* amorphous HfO$_2$ film surface with an areal OH density of 6.7/nm², reaction [C5H13O2Si]* + MoCl5 → Cl* + [C5H13O2Si]MoCl4* at a full inhibitor layer of trimethoxy(propyl)silane (bound by Si(nPr)(OMe)3 + H* → SiC5H13O2* + CH4O; 2.5 per nm²), 1.19 nm² supercell, gas pressure 10 Pa: transition-state theory on HSE06-D3(BJ)//r2SCAN+rVV10 (remark: not checked against measurements; an unconfirmed saddle; its electronic state is in doubt; one patch of a glass that a learned potential made; with estimated vibrations) log10 of the rate constant of the reaction from the adsorbed state in s⁻¹ (400 °C) 2.7
* bare TiN(100), reaction [C2H6N]* + RuCpEt(CO)2 → [C2H6N]Ru(C5H5)Et(CO)* + CO (RuCpEt(CO)2 = dicarbonyl(cyclopentadienyl)(ethyl)ruthenium) at a full inhibitor layer of bis(dimethylamino)dimethylsilane (bound by SiMe2(NMe2)2 → SiC4H12N* + C2H6N*; 1.1 per nm²), less one molecule per cell,, 1.78 nm² cell, gas at 10 Pa: transition-state theory on optB88-vdW//r2SCAN+rVV10 (remark: not checked against measurements; an unconfirmed saddle; with estimated vibrations) log10 of the rate constant of the reaction from the adsorbed state in s⁻¹ (250 °C) -9.2